Mg8MnNi15 in R-3m by DFT-LDA → density of states within about 0.4 eV of the Fermi energy 0.881 states/eV per atom, largest single-site spin moment (m_max) 2.648 μ_B
Au4Ag3Al in P4/mmm, neutral Al-on-Au antisite (12-fold site), 32-atom cell by r2SCAN+D3(BJ) → density of states within about 0.4 eV of the Fermi energy 0.258 states/eV per atom
Ti3Nb3Al10 in Cmmm by DFT-LDA → density of states within about 0.4 eV of the Fermi energy 0.557 states/eV per atom
D019 WIr3, antimony atom occupying a tungsten lattice site (Sb_{W}), 25% Sb doping by r2SCAN+SOC → density of states within about 0.4 eV of the Fermi energy 0.533 states/eV per atom
SrLa3MgIn3 in R3m by hybrid DFT (HSE06) → density of states within about 0.4 eV of the Fermi energy 0.521 states/eV per atom
ordered Pt2Ge0.2Si0.8 in P-1 by OFR2 → density of states within about 0.4 eV of the Fermi energy 0.246 states/eV per atom
VCoGe in Pnma by HSE12s → density of states within about 0.4 eV of the Fermi energy 0.305 states/eV per atom
4H hexagonal metallic silver by AM05 → density of states within about 0.4 eV of the Fermi energy 0.286 states/eV per atom